Simulation summary

When tetragonal O4 Os1 Tl1 (space group I41/a, no. 88) is calculated with r2SCAN meta-GGA, the first-neighbor distance r(Os–O) is 1.74 Å and the first-neighbor distance r(Tl–O) is 2.87 Å.

We ran r2SCAN meta-GGA on tetragonal La2 Ni3 Zn5 (space group P-4m2, no. 115) and found that its La 5d PDOS at E_F (states/eV/La atom) is 0.65, its La 4f PDOS at E_F (states/eV/La atom) is 0.093, its Ni 3d PDOS at E_F (states/eV/Ni atom) is 0.53 and its Zn 3d PDOS at E_F (states/eV/Zn atom) is 0.008.

We ran r2SCAN+rVV10 on monoclinic Fe1 Mn1 Se4 (space group P2/m, no. 10) and found that its elastic stiffness C11 is 102 GPa, its elastic stiffness C12 is 26.8 GPa, its elastic stiffness C13 is 25.7 GPa, its elastic stiffness C22 is 110 GPa, its elastic stiffness C23 is 25.6 GPa and its elastic stiffness C33 is 35.4 GPa.

We ran r2SCAN+U on monoclinic Ca1 Cu1 O3 Sr1 (space group C2/m, no. 12) and found that its average Bader volume of Sr is 16.0 Å3, its average Bader volume of Ca is 11.7 Å3, its average Bader volume of Cu is 11.6 Å3 and its average Bader volume of O is 13.8 Å3.

When orthorhombic Fe1 Pd2 (space group Immm, no. 71) is calculated with r2SCAN meta-GGA, the average imaginary part of the interband relative permittivity (800–2500 nm) is 25.

When monoclinic Mn1 Na2 Np1 Te4 (space group P2/m, no. 10) is calculated with r2SCAN+rVV10, the theoretical band gap is 0.00 eV.

In the lab, Zn2SiO4 (willemite, R-3) shows a band gap of 5.4 eV. We ran r2SCAN meta-GGA on zinc orthosilicate phase IV and found that its band gap E_g neglecting spin-orbit coupling (r2SCAN) is 3.35 eV.

We ran r2SCAN meta-GGA on tetragonal Ga1 Ir2 Ti3 (space group P4/mmm, no. 123) and found that its formation energy from the elements is -0.78 eV atom⁻¹.